Simulation summary

Within LDA, ordered Zr0.75Ti0.25Se2 (P-3m1) (remark: doubtful: it includes the strain energy of another functional's geometry) is found to have an enthalpy of mixing ΔH_mix from the P-3m1 end members TiSe2 and ZrSe2 of 16.97 meV atom⁻¹.